Computed values

We ran DFT-r2SCAN on Ti2Ba3O7 (Fmm2, orthorhombic) (T = 300 K) and found that its 100 × F_cubic/F_harmonic at classical thermal displacements is 14, its percent of heat-carrying phonon scattering due to four-phonon processes is 6 and its percentage of κ_lat carried by phonon coherences is 11.

When MgB2O4 (magnesium metaborate) (C2/c, monoclinic) (T = 600 K) is calculated with DFT-r2SCAN, the 100 × F_cubic/F_harmonic at classical thermal displacements is 15, the percent of heat-carrying phonon scattering due to four-phonon processes is 12 and the percentage of κ_lat carried by phonon coherences is 10.

When Mg2SrAs2 (P-3m1, trigonal) (T = 600 K) is calculated with r2SCAN+rVV10, the 100 × F_cubic/F_harmonic at classical thermal displacements is 25, the percent of heat-carrying phonon scattering due to four-phonon processes is 14 and the percentage of κ_lat carried by phonon coherences is 3.

We ran DFT-r2SCAN on BeZnGe2N4 (I-4, tetragonal) (T = 300 K) and found that its 100 × F_cubic/F_harmonic at classical thermal displacements is 13, its percent of heat-carrying phonon scattering due to four-phonon processes is 2 and its percentage of κ_lat carried by phonon coherences is 0.00.

We ran r2SCAN+rVV10 on CeKSiS4 (P21, monoclinic) (T = 600 K) and found that its 100 × F_cubic/F_harmonic at classical thermal displacements is 26, its percent of heat-carrying phonon scattering due to four-phonon processes is 16 and its percentage of κ_lat carried by phonon coherences is 35.

When V2C (P-3m1) (at 300 K) is calculated with DFT-r2SCAN, the 100 × F_cubic/F_harmonic at classical thermal displacements is 12, the percent of heat-carrying phonon scattering due to four-phonon processes is 5 and the percentage of κ_lat carried by phonon coherences is 0.00.

We ran DFT-r2SCAN on Ti4La2O11 (C2/c, monoclinic) (T = 600 K) and found that its 100 × F_cubic/F_harmonic at classical thermal displacements is 20, its percent of heat-carrying phonon scattering due to four-phonon processes is 16 and its percentage of κ_lat carried by phonon coherences is 52.

We ran DFT-r2SCAN on FePSe (P21/c, monoclinic) (T = 600 K) and found that its 100 × F_cubic/F_harmonic at classical thermal displacements is 16, its percent of heat-carrying phonon scattering due to four-phonon processes is 6 and its percentage of κ_lat carried by phonon coherences is 2.

When Mg2ZrO4 (C2/m) (at 600 K) is calculated with DFT-r2SCAN, the 100 × F_cubic/F_harmonic at classical thermal displacements is 21, the percent of heat-carrying phonon scattering due to four-phonon processes is 18 and the percentage of κ_lat carried by phonon coherences is 10.

When Cr4MnAgSe8 (F-43m, cubic) (T = 300 K) is calculated with DFT-r2SCAN, the 100 × F_cubic/F_harmonic at classical thermal displacements is 19, the percent of heat-carrying phonon scattering due to four-phonon processes is 7 and the percentage of κ_lat carried by phonon coherences is 3.

We ran DFT-r2SCAN on NbRhBa2O6 (P63/mmc, hexagonal) (T = 600 K) and found that its 100 × F_cubic/F_harmonic at classical thermal displacements is 20, its percent of heat-carrying phonon scattering due to four-phonon processes is 13 and its percentage of κ_lat carried by phonon coherences is 27.

We ran DFT-r2SCAN on Mn5Ge3 (P63/mcm, hexagonal) (T = 300 K) and found that its 100 × F_cubic/F_harmonic at classical thermal displacements is 17, its percent of heat-carrying phonon scattering due to four-phonon processes is 12 and its percentage of κ_lat carried by phonon coherences is 9.

We ran r2SCAN+rVV10 on ordered Ba0.5Sr0.5As (P-62m, hexagonal) (T = 300 K) and found that its 100 × F_cubic/F_harmonic at classical thermal displacements is 22, its percent of heat-carrying phonon scattering due to four-phonon processes is 7 and its percentage of κ_lat carried by phonon coherences is 5.

When In2ZnTeSe3 (P1, triclinic) (T = 600 K) is calculated with r2SCAN+rVV10, the 100 × F_cubic/F_harmonic at classical thermal displacements is 28, the percent of heat-carrying phonon scattering due to four-phonon processes is 18 and the percentage of κ_lat carried by phonon coherences is 4.

We ran r2SCAN+U on monoclinic bismuth manganese trioxide (C2/c, monoclinic) (T = 600 K) and found that its 100 × F_cubic/F_harmonic at classical thermal displacements is 22, its percent of heat-carrying phonon scattering due to four-phonon processes is 22 and its percentage of κ_lat carried by phonon coherences is 44.

When AlCoCuSe4 (P4122, tetragonal) (T = 300 K) is calculated with DFT-r2SCAN, the 100 × F_cubic/F_harmonic at classical thermal displacements is 20, the percent of heat-carrying phonon scattering due to four-phonon processes is 6 and the percentage of κ_lat carried by phonon coherences is 4.

When InCuGeSe4 (I-4, tetragonal) (T = 300 K) is calculated with r2SCAN+rVV10, the 100 × F_cubic/F_harmonic at classical thermal displacements is 20, the percent of heat-carrying phonon scattering due to four-phonon processes is 14 and the percentage of κ_lat carried by phonon coherences is 1.

When VCaP2O7 (P-1, triclinic) (T = 600 K) is calculated with r2SCAN+U, the 100 × F_cubic/F_harmonic at classical thermal displacements is 19, the percent of heat-carrying phonon scattering due to four-phonon processes is 23 and the percentage of κ_lat carried by phonon coherences is 39.

When AlCaBaF7 (P2/c, monoclinic) (T = 300 K) is calculated with DFT-r2SCAN, the 100 × F_cubic/F_harmonic at classical thermal displacements is 18, the percent of heat-carrying phonon scattering due to four-phonon processes is 10 and the percentage of κ_lat carried by phonon coherences is 27.

We ran DFT-r2SCAN on Rh2MnSe4 (Fd-3m, cubic) (T = 600 K) and found that its 100 × F_cubic/F_harmonic at classical thermal displacements is 23, its percent of heat-carrying phonon scattering due to four-phonon processes is 8 and its percentage of κ_lat carried by phonon coherences is 4.

We ran DFT-r2SCAN on Ga4BaO7 (Pmn21, orthorhombic) (T = 600 K) and found that its 100 × F_cubic/F_harmonic at classical thermal displacements is 24, its percent of heat-carrying phonon scattering due to four-phonon processes is 26 and its percentage of κ_lat carried by phonon coherences is 51.

We ran DFT-r2SCAN on MnCuSbS4 (Imma, orthorhombic) (T = 600 K) and found that its 100 × F_cubic/F_harmonic at classical thermal displacements is 30, its percent of heat-carrying phonon scattering due to four-phonon processes is 12 and its percentage of κ_lat carried by phonon coherences is 15.

When MnRhTeO6 (P-31c) (at 300 K) is calculated with r2SCAN+U, the 100 × F_cubic/F_harmonic at classical thermal displacements is 14, the percent of heat-carrying phonon scattering due to four-phonon processes is 3 and the percentage of κ_lat carried by phonon coherences is 3.

We ran DFT-r2SCAN on IrMgAgF6 (P-31c, trigonal) (T = 600 K) and found that its 100 × F_cubic/F_harmonic at classical thermal displacements is 27, its percent of heat-carrying phonon scattering due to four-phonon processes is 26 and its percentage of κ_lat carried by phonon coherences is 35.